| Formula | System | Theory | Remark | Result |
|---|---|---|---|---|
| SiO2(101) (α-cristobalite, 4.9 single silanols/nm²) | band of the La-O stretch of OH bonded to La (one mode per cell) at the reacting site after the step La-O-H* + HfCl4 → La-O-HfCl3* + HCl (earlier: LaCp3 binds at O-H and loses Cp as CpH, then H2O replaces the grafted group's Cp with OH, releasing CpH (twice)), 1.6 nm² supercell | r2SCAN+rVV10 | the product may have lower forms; less sure, as it couples to atoms that were held | relative weight of the specified vibration in the band 72 % |
| shorted FeCAP made of (001)-oriented Pca21 Hf0.5Zr0.5O2 and W(110) electrodes | 8 cation planes thick, ordered alloy, bcc W strained to fit the film, single domain, polarization counted from cubic fluorite, with Si in place of all the outermost cations at its top interface, at the top electrode | PBEsol with a finer k-mesh on r2SCAN+rVV10 geometries | the same calculation in r2SCAN+rVV10 missed its lab check; an interface reacted; includes any change in the interface's bonding | electron barrier change ΔΦ_n upon polarization switching (away from the electrode minus toward it) 0.48 eV |